According to GGA-PBEsol, diffusion of the pair of substitutional Cl and a vacancy on Cu sites along the (112)[1-10] symmetric tilt grain boundary in θ-CuAl2 (remark: not checked against measurements; the defect's lowest form includes an antisite, and might come apart) has a segregation energy relative to the same defect in bulk CuAl₂ (negative = favourable) of -1.38 eV.